{"formula": "Fr3PaSe4", "sg": "Cmmm", "xc": "r2SCAN+rVV10", "main component Vzz of the EFG tensor at Pa [×10²¹ V/m²]": -32.8, "electric field gradient asymmetry η at the protactinium nucleus": 0.77}
{"formula": "La2OSeF2", "sg": "R-3m", "xc": "r²SCAN", "K/μ": 2.06, "speed of sound (longitudinal) [km/s]": 5.12, "transverse sound velocity [km/s]": 2.78, "mean sound velocity vm [km/s]": 3.10, "Debye temperature [K]": 349, "κL,min [W/mK]": 0.85}
{"formula": "EuMg5Bi2Sb2", "sg": "P-3m1", "xc": "r2SCAN+rVV10", "enthalpy of formation [eV/atom]": -0.6}
{"formula": "YIrSn2", "sg": "Cmcm", "xc": "r²SCAN", "elastic tensor component C44 [GPa]": 26.6, "elastic tensor component C55 [GPa]": 74.2, "elastic tensor component C66 [GPa]": 37.2}
{"formula": "Mg3NiCl8", "sg": "R-3m", "xc": "r2SCAN+U+rVV10", "largest on-site spin moment (sphere-integrated) [μB]": 1.68}
{"formula": "InZrS2", "sg": "P3m1", "xc": "r2SCAN+rVV10", "absorption cross section per unit volume of a small sphere in water from 400 to 700 nm [μm²/μm³]": 19, "absorption cross section per unit volume of a small sphere in water from 700 to 1350 nm [μm²/μm³]": 12}
{"formula": "CdBr", "sg": "C2/m", "xc": "r2SCAN + SOC", "spin-splitting energy ΔE (VB) [meV]": 0.00, "α (VB spin splitting) [eV Å]": 0.00, "conduction-electron spin splitting [meV]": 0.00, "CB spin-splitting coefficient α [eV Å]": 0.00}
{"formula": "La6Sn2AsTe3", "sg": "C2/m", "xc": "r2SCAN+rVV10", "total DOS at the Fermi energy calculated with SOC [per eV per atom]": 0.25}
{"formula": "SrCaAgGa", "sg": "Amm2", "xc": "r²SCAN", "absolute value of the nuclear quadrupole coupling constant of calcium [MHz]": 1.59, "highest NQR transition frequency for Ca [MHz]": 0.335, "main component Vzz of the EFG tensor at Ag [×10²¹ V/m²]": 13.4, "electric field gradient asymmetry η at the silver nucleus": 0.66, "main component Vzz of the EFG tensor at Ga [×10²¹ V/m²]": 5.49, "electric field gradient asymmetry η at the gallium nucleus": 0.35}
{"formula": "V4SiSe4S4", "sg": "F-43m", "xc": "r²SCAN", "bulk modulus K [GPa]": 55}
{"formula": "Ti3Co2Sn3", "sg": "P-62m", "xc": "r²SCAN", "remark": "metallic, and in good metals electrons carry most of the heat", "K/μ": 1.76, "speed of sound (longitudinal) [km/s]": 5.24, "transverse sound velocity [km/s]": 2.98, "mean sound velocity vm [km/s]": 3.31, "Debye temperature [K]": 384, "κL,min [W/mK]": 0.95}
{"formula": "YAsSe", "sg": "P4/nmm", "xc": "r²SCAN", "interband ε2 at 0.5 eV": 5.4, "interband ε2 at 0.75 eV": 10, "interband ε2 at 1 eV": 14, "interband ε2 at 1.25 eV": 13, "interband ε2 at 1.5 eV": 6.3, "interband ε2 at 2 eV": 4.1}
{"formula": "rubidium hexabromostannate(IV) (Rb2SnBr6)", "sg": "I4/m", "xc": "r2SCAN+rVV10", "main component Vzz of the EFG tensor at Rb [×10²¹ V/m²]": -0.23, "electric field gradient asymmetry η at the rubidium nucleus": 0.00, "absolute value of the nuclear quadrupole coupling constant of rubidium [MHz]": 0.754, "highest NQR transition frequency for Rb [MHz]": 0.377, "main component Vzz of the EFG tensor at Sn [×10²¹ V/m²]": 0.34, "electric field gradient asymmetry η at the tin nucleus": 0.00}
{"formula": "Y3SbS2", "sg": "P-3m1", "xc": "r²SCAN", "mean atomic volume [Å³/atom]": 24}
{"formula": "LuSeF", "sg": "Pnma", "xc": "HSE", "computed smallest direct gap [eV]": 4.25, "computed band gap with SOC [eV]": 3.85}
{"formula": "Cu2MgGaS4", "sg": "I-42m", "xc": "r²SCAN", "net magnetization [μB/atom]": 0.1}
{"formula": "CaCu4S3", "sg": "Cmcm", "xc": "r²SCAN", "3d-projected electron count per Cu site in the occupied bands": 9.8, "copper 3d band centre (filled states only, valence band top at zero) [eV]": -2.67, "3p-projected electron count per S site in the occupied bands": 5.1, "sulfur 3p band centre (filled states only, valence band top at zero) [eV]": -4.15}
{"formula": "Sr2InSbS5", "sg": "Cmc21", "xc": "r2SCAN+rVV10 shifted to the HSE06 gap", "index of refraction for a-polarized light (589 nm)": 3.06, "refractive index nb at 589 nm": 2.76, "refractive index along the c axis at 589 nm": 2.98}
{"formula": "SrAg2F4", "sg": "C2/m", "xc": "HSE", "computed VBM–CBM gap [eV]": 3.1}
{"formula": "LaRh2Zn3", "sg": "P6/mmm", "xc": "r²SCAN", "CIE L*": 80, "a* value": 1, "b*": 4, "C*ab": 4}
{"formula": "Zr2TiAgN", "sg": "P4/mmm", "xc": "r²SCAN", "net magnetization [μB/atom]": 0.0}
{"formula": "Pb3MgCl8", "sg": "R-3m", "xc": "r2SCAN+rVV10", "mean Bader charge on lead atoms [e]": 1.33, "mean Bader charge on magnesium atoms [e]": 1.75, "mean Bader charge on chlorine atoms [e]": -0.72}
{"formula": "SrYInCl6", "sg": "P-31c", "xc": "r2SCAN+rVV10", "electron density-of-states effective mass [m_0]": 3.4, "effective density of states for electrons at T = 300 K [cm⁻³]": 1.6e+20, "energy separation to the next conduction band [eV]": 0.05, "effective hole mass [m_0]": 1.1, "hole density-of-states effective mass [m_0]": 1.0, "300 K effective density of valence-band states NV [cm⁻³]": 2.6e+19}
{"formula": "CdI2-type MgI2", "sg": "P-3m1", "xc": "r2SCAN+rVV10", "average atomic basin volume of magnesium from Bader analysis [Å^3]": 6.5, "average atomic basin volume of iodine from Bader analysis [Å^3]": 48.1}